Simulation summary

| Compound | Symmetry | Functional | Remark | Formation enthalpy [eV/atom] |
|---|---|---|---|---|
| Mg4 Ni3 Pd3 Ta2 | P4/mmm | DFT-HSE06 | - | -0.4 |
| Hf1 N6 Zr5 | P-62m | SevenNet-0 (machine-learned potential) | - | -1.4 |
| Al1 Co4 Ge1 Mn2 | R-3m | PET-OMat-S (machine-learned potential) | - | -0.3 |
| Hg5 Pb1 S4 Se2 | P3m1 | DFT-r2SCAN | doubtful | -0.2 |